Calculated properties

Crystal & Space group & Case & Functional & Result \\
\hline
MgIn2Te4 & P-42m & - & DFT (PBEsol) & elastic tensor component C13 19.95 GPa; elastic tensor component C33 32.73 GPa; elastic tensor component C44 17.56 GPa; Voigt-Reuss-Hill Poisson ratio ν_VRH 0.286; longitudinal sound velocity v_l (polycrystalline) 2.925 km s⁻¹; isotropic aggregate V_S 1.601 km s⁻¹ \\
YAu2 & I4/mmm & at the lattice parameters of HfAu2 & DFT (PBEsol) & elastic tensor component C13 158.4 GPa; elastic tensor component C33 355.8 GPa; elastic tensor component C44 73.62 GPa; Voigt-Reuss-Hill Poisson ratio ν_VRH 0.363 \\
CaScTeSe & R3m & - & DFT (PBEsol) & elastic tensor component C13 43.80 GPa; elastic tensor component C33 98.03 GPa; elastic tensor component C44 51.31 GPa; isotropically averaged Drude plasma energy 3.591 eV; basal-plane Drude plasma energy ħω_p 3.929 eV; c-axis Drude plasma frequency 2.793 eV \\
TlCdRhI6 & P312 & - & DFT (PBEsol) & elastic tensor component C13 12.31 GPa; elastic tensor component C33 17.37 GPa; elastic tensor component C44 8.21 GPa; Voigt-Reuss-Hill Poisson ratio ν_VRH 0.340; longitudinal sound velocity v_l (polycrystalline) 2.122 km s⁻¹; isotropic aggregate V_S 1.046 km s⁻¹ \\
BaAl2Se4 & I422 & - & DFT (PBEsol) & elastic tensor component C13 18.27 GPa; elastic tensor component C33 85.91 GPa; elastic tensor component C44 20.45 GPa; Voigt-Reuss-Hill Poisson ratio ν_VRH 0.253; longitudinal sound velocity v_l (polycrystalline) 3.631 km s⁻¹; isotropic aggregate V_S 2.087 km s⁻¹ \\
Ca4As2HBr & R-3m & - & DFT (PBEsol) & elastic tensor component C13 23.79 GPa; elastic tensor component C33 29.61 GPa; elastic tensor component C44 23.56 GPa; Voigt-Reuss-Hill Poisson ratio ν_VRH 0.264; longitudinal sound velocity v_l (polycrystalline) 4.096 km s⁻¹; isotropic aggregate V_S 2.318 km s⁻¹ \\
SrCoZn6 & P4/mmm & - & DFT (PBEsol) & elastic tensor component C13 58.36 GPa; elastic tensor component C33 99.08 GPa; elastic tensor component C44 6.97 GPa; max. atomic spin moment m_s 0.658 μ_B; Voigt-Reuss-Hill Poisson ratio ν_VRH 0.403; longitudinal sound velocity v_l (polycrystalline) 3.695 km s⁻¹ \\
KAuBr2 & P63/mmc & - & HISS+SOC & elastic tensor component C13 8.66 GPa; elastic tensor component C33 22.19 GPa; elastic tensor component C44 0.74 GPa; Voigt-Reuss-Hill Poisson ratio ν_VRH 0.417 \\
Co4Ga3Ge & P4/mmm & - & DFT (PBEsol) & elastic tensor component C13 165.0 GPa; elastic tensor component C33 245.3 GPa; elastic tensor component C44 78.17 GPa; max. atomic spin moment m_s 0.579 μ_B; Voigt-Reuss-Hill Poisson ratio ν_VRH 0.356; longitudinal sound velocity v_l (polycrystalline) 5.439 km s⁻¹ \\
Sr3OS2 & P-3m1 & - & DFT (PBEsol) & elastic tensor component C13 39.72 GPa; elastic tensor component C33 106.9 GPa; elastic tensor component C44 46.68 GPa; Voigt-Reuss-Hill Poisson ratio ν_VRH 0.263; longitudinal sound velocity v_l (polycrystalline) 5.098 km s⁻¹; isotropic aggregate V_S 2.889 km s⁻¹ \\
MgGe2 & R-3m & - & DFT (PBEsol) & elastic tensor component C13 36.92 GPa; elastic tensor component C33 87.49 GPa; elastic tensor component C44 23.49 GPa; Voigt-Reuss-Hill Poisson ratio ν_VRH 0.283; longitudinal sound velocity v_l (polycrystalline) 4.548 km s⁻¹; isotropic aggregate V_S 2.501 km s⁻¹ \\
CuCNTe & P63mc & - & DFT (PBEsol) & elastic tensor component C13 24.80 GPa; elastic tensor component C33 157.1 GPa; elastic tensor component C44 7.57 GPa; Voigt-Reuss-Hill Poisson ratio ν_VRH 0.350; longitudinal sound velocity v_l (polycrystalline) 3.950 km s⁻¹; isotropic aggregate V_S 1.899 km s⁻¹ \\